Tl2NpF6 (space group #136) was studied in r2SCAN+U, where its sizes of spin moments (with spin-orbit coupling, Np) equals 2.46 μB and its net spin moment (with spin-orbit coupling) equals 2.87 μB per formula unit.

Ni2SbSe2 (space group #194) was studied in r2SCAN+rVV10, where its field gradient's asymmetry (Se) equals 0.00.

YPd2Ag3 (space group #191) was studied in r²SCAN, where its nearest neighbours (Ag–Ag) equals 2.68 Å, its nearest neighbours (Pd–Ag) equals 2.78 Å and its nearest neighbours (Y–Pd) equals 3.09 Å.

Within r²SCAN, K2TeO3 (space group P-3) is found to have an elastic constant (C15) of -2.0 GPa.

Within r2SCAN+rVV10, RbAs2S4 (space group P-1) is found to have a mean Bader basin volume (Rb) of 26.3 Å³, a mean Bader basin volume (As) of 19.9 Å³ and a mean Bader basin volume (S) of 27.0 Å³.

Within r²SCAN, Ti6Pd5Al (space group #71) is found to have a states at the Fermi level of 0.78 per eV per atom.

HfCuAs2 (space group P4/nmm) was studied in r²SCAN, where its states at the Fermi level equals 0.36 per eV per atom.

K2TlTaTe4 (space group I-4) was studied in r2SCAN+rVV10, where its distance to the next valence band equals 0.48 eV.

Within r²SCAN, Ru4RhPt (space group #12) is found to have a colour CIELAB (L*) of 91, a colour CIELAB (a*) of 0.00, a colour CIELAB (b*) of 0.00 and a colour CIELAB (C*) of 1.

Within r²SCAN, PtZn2Al (space group P63/mmc) is found to have a nearest neighbours (Pt–Al) of 2.44 Å and a nearest neighbours (Pt–Zn) of 2.62 Å.

Within r2SCAN+U, KGdCoO3 (space group #63) is found to have an effective density of valence states at 300 K of 1.2e+20 per cm³, a distance to the next valence band of its spin of 0.24 eV and a distance to the valence top of the other spin of 0.56 eV.

Within r²SCAN, Ba2Mg4In3Al (space group P-4m2) is found to have a nearest neighbours (Mg–In) of 2.90 Å, a nearest neighbours (Mg–Al) of 2.91 Å and a nearest neighbours (Ba–Mg) of 3.73 Å.

Within r2SCAN shifted to the HSE06 gap, KMg4AsP2 (space group #123) is found to have a calculated onset above band gap of 0.67 eV, an onset of direct absorption at 10 per μm of 3.34 eV, a direct absorption at 589 nm of 0.00 per μm and an efficiency of an ideal solar cell 0.5 μm thick by direct absorption of 9.7 %.

Mg2Ag2Sn (space group #127) was studied in r²SCAN, where its resistivity times mean free path along worst axis equals 13.7 ×10⁻¹⁶ Ω m².

Ag4Zn3 (space group P6/mmm) was studied in r²SCAN, where its states at the Fermi level per eV per atom of its element (Ag 4d) equals 0.046 and its states at the Fermi level per eV per atom of its element (Zn 3d) equals 0.008.

Within r²SCAN, Y5GeAs4 (space group I4/m) is found to have a volume of 24.8 Å³ per atom.